Task: estimate the r2SCAN+rVV10 result for a slab model of the orthorhombic Pca21 Hf₀.₅Zr₀.₅O₂ (001) surface (free-standing, 6 cation layers) (polar c axis, alternating Hf and Zr planes, 4 H₂O adsorbed on each surface per 26 Å² cell, surfaces labeled by the as-cut polarization) (remark: not checked against measurements; the film left that phase as it relaxed, and what it became depends on the search; some molecules are loosely bound and turn easily; sensitive to the arrangement of H).
Answer: electron potential energy in vacuum outside the positive polar surface minus that outside the negative one -1.52 eV

Q: What does HSE06 on r2SCAN+rVV10 geometries give for a slab model of the orthorhombic Pca21 HfO₂ (111) surface (free-standing, 3 cation layers) (polarization along c, fluorine substituted for oxygen 2:1 on both surfaces, 4 O replaced per surface per 45 Å² cell) (remark: not checked against measurements; it may have no barrier to the lower form; only metastable)?
A: The electron potential energy in vacuum outside the positive polar surface minus that outside the negative one is -0.70 eV and the ionisation potential shift relative to the clean slab (measured from the bulk valence band maximum, averaged over the two faces) is 2.46 eV.